First-principles data

DFT-r2SCAN run on Ti2Pd3 intermetallic (Cmcm) finished: B_0 = 171 GPa
DFT-r2SCAN run on La4Mg3Al intermetallic (R-3m) finished: B_0 = 37 GPa
DFT-r2SCAN run on Sc2CuGe (scandium copper germanide) (P21/m) finished: B_0 = 94 GPa
r²SCAN+U run on ZnTiV(PO4)3 (Cc) finished: B_0 = 146 GPa